| crystal | symmetry | system | functional | remark | result |
|---|---|---|---|---|---|
| monoclinic ZrO2 | P21/c | interstitial Zn | DD-RSH-CAM | - | distance from the Zn atom to its nearest neighbour, O (charge +2) 1.90 Å; distance from the Zn atom to its nearest neighbour, O (charge 0) 1.90 Å |
| Cu2O | Pn-3m | Zn on Cu's site | DD-RSH-CAM | this charge state isn't settled | distance from the Zn atom to its nearest neighbour, O (charge +1) 1.85 Å; displacement of the Zn atom from the lattice site (charge +1) 0.15 Å; distance from the Zn atom to its nearest neighbour, O (charge 0) 1.95 Å; displacement of the Zn atom from the lattice site (charge 0) 0.55 Å |
| rutile GeO2 | P42/mnm, #136 | Zn incorporated on the Ge sublattice | HSE06 | - | distance from the Zn atom to its nearest neighbour, O (charge -1) 1.95 Å; displacement of the Zn atom from the lattice site (charge -1) 0.00 Å; distance from the Zn atom to its nearest neighbour, O (charge -2) 2.01 Å; displacement of the Zn atom from the lattice site (charge -2) 0.00 Å |
| tetragonal TiBaO3 | P4mm, #99 | Zn incorporated on the Ti sublattice | r2SCAN | the perfect host is probably unstable at 0 K | distance from the Zn atom to its nearest neighbour, O (charge 0) 1.90 Å; displacement of the Zn atom from the lattice site (charge 0) 0.36 Å; distance from the Zn atom to its nearest neighbour, O (charge -1) 2.06 Å; displacement of the Zn atom from the lattice site (charge -1) 0.06 Å |
| wurtzite BeO | P63mc, #186 | Zn at an interstitial site | DD-RSH-CAM | the guest may have taken a host atom's site | distance from the Zn atom to its nearest neighbour, O (charge +1) 1.86 Å; distance from the Zn atom to its nearest neighbour, O (charge 0) 1.89 Å |
| ZrHfO4 | Cmmm, #65 | Zn incorporated on the Hf sublattice | DD-RSH-CAM | this charge state isn't settled | distance from the Zn atom to its nearest neighbour, O (charge +1) 1.91 Å; displacement of the Zn atom from the lattice site (charge +1) 0.56 Å; distance from the Zn atom to its nearest neighbour, O (charge -1) 2.08 Å; displacement of the Zn atom from the lattice site (charge -1) 0.14 Å; distance from the Zn atom to its nearest neighbour, O (charge -2) 2.13 Å; displacement of the Zn atom from the lattice site (charge -2) 0.01 Å |